{"formula": "amorphous SiO2 with a methylated surface, used as a model of SiOCH, having 2.8 Si-CH3 and 1.4 OH per square nanometer", "case": "dicarbonyl(cyclopentadienyl)cobalt adsorbed on a full inhibitor layer of bis(dimethylamino)dimethylsilane (bound by SiMe2(NMe2)2 + H* → SiC4H12N* + C2H7N; 0.7 per nm²), 1.45 nm² cell", "xc": "transition-state theory on rev-vdW-DF2//r²SCAN+rVV10", "remark": "not checked against measurements; one patch of a glass that a learned potential made; the slab may have a lower form; with estimated vibrations", "log10(k_des/s⁻¹) for molecular desorption at 150 °C": 12.5}
{"formula": "bare W(110)", "case": "Mo(CO)6 adsorbed on a full inhibitor layer of ethanol (bound by EtOH → C2H5O* + ½ H2; 6.7 per nm²), 1.48 nm² cell", "xc": "transition-state theory on optB88-vdW//r²SCAN+rVV10", "remark": "not checked against measurements; it binds more strongly between the inhibitors; with estimated vibrations", "log10(k_des/s⁻¹) for molecular desorption at 150 °C": 11.3, "log10(k_des/s⁻¹) for molecular desorption at 250 °C": 12.3, "log10(k_des/s⁻¹) for molecular desorption at 350 °C": 13.0}